DFT results

BaAg2BiSb in P4/nmm / r2SCAN+rVV10 / Ba 5d partial density of states at the Fermi level per eV per Ba atom: 0.20 / Ag 4d partial density of states at the Fermi level per eV per Ag atom: 0.069 / Bi 6s partial density of states at the Fermi level per eV per Bi atom: 0.038 / Bi 6p partial density of states at the Fermi level per eV per Bi atom: 0.48 / Sb 5s partial density of states at the Fermi level per eV per Sb atom: 0.009 / Sb 5p partial density of states at the Fermi level per eV per Sb atom: 0.43
LiIrAl2 in Fm-3m / r²SCAN / free-carrier plasma energy without interband screening: 7.25 eV / lowest plasmon frequency: 3.83 eV / above-plasmon transparency window width: 0.00 eV / negative of the ratio of the real to the imaginary part of the permittivity at 633 nm: 1.8 / solar energy absorption of an opaque layer: 29 % / VLT (10 nm film): 57 %
K2NpSbSe4 in P2/m / r2SCAN+rVV10 / valence band effective density of states N_v at 300 K: 8.8e+19 cm⁻³ / energy separation to the next valence band of the same spin: 0.26 eV / energy distance to the opposite-spin VBM: 1.25 eV
LaIrSi in P4/nmm / r²SCAN / electron DOS effective mass: 2.6 m_0 / N_c at 300 K: 1.1e+20 cm⁻³ / energy separation to the next conduction band: 0.00 eV / valence-band hole effective mass: 0.90 m_0 / hole density-of-states effective mass: 3.1 m_0 / valence band effective density of states N_v at 300 K: 1.4e+20 cm⁻³
Cu2InF8 in I422 / r²SCAN / spectral extent of optical hyperbolicity: 0.33 eV / average interband dielectric loss factor ε″ over the 800–2500 nm band: 0.25
CsCOF3 in P21/c / r²SCAN / effective mass of electrons: 0.55 m_0
PdTeSe in Pmn21 / HSE06 / theoretical energy gap: 0.0 eV
Cs4PoO4 in P-1 / r2SCAN+rVV10 / average Bader volume of Cs: 34.5 Å³ / average Bader volume of Po: 23.5 Å³ / average Bader volume of O: 17.9 Å³
BiTiS2 in P3m1 / r2SCAN+rVV10 / Bi 6s partial density of states at the Fermi level per eV per Bi atom: 0.028 / Bi 6p partial density of states at the Fermi level per eV per Bi atom: 0.65 / Ti 3d partial density of states at the Fermi level per eV per Ti atom: 1.46 / S 3p partial density of states at the Fermi level per eV per S atom: 0.13
Mn2HfSe6 in C2/m / r2SCAN+rVV10 / bulk modulus B_0: 34 GPa
TaRuB in Pmma / r²SCAN / interband ε_2 at 0.5 eV: 42 / interband ε_2 at 0.75 eV: 27 / interband ε_2 at 1 eV: 21 / interband ε_2 at 1.25 eV: 19 / interband ε_2 at 1.5 eV: 24 / interband ε_2 at 2 eV: 27
VFe2Rh3 in Cmmm / r²SCAN / average Bader volume of V: 9.5 Å³ / average Bader volume of Fe: 10.5 Å³ / average Bader volume of Rh: 16.6 Å³